{"compound": "Cs₅CuP₂", "space_group": "P6₃/mmc", "method": "r²SCAN+rVV10", "n-type DOS effective mass [mₑ]": 0.39, "effective density of states in the conduction band at room temperature [cm^-3]": 6.2e+18, "CB1–CB2 separation [eV]": 0.46, "hole effective mass m_h* [mₑ]": 1.8, "m*_DOS,h [mₑ]": 3.7, "valence band effective density of states N_v at room temperature [cm^-3]": 1.8e+20}
{"compound": "RbYZnS₃", "space_group": "Cmcm", "method": "r²SCAN+rVV10", "n-type DOS effective mass [mₑ]": 0.86, "effective density of states in the conduction band at room temperature [cm^-3]": 2e+19, "CB1–CB2 separation [eV]": 0.27, "hole effective mass m_h* [mₑ]": 0.93, "m*_DOS,h [mₑ]": 1.5, "valence band effective density of states N_v at room temperature [cm^-3]": 4.8e+19}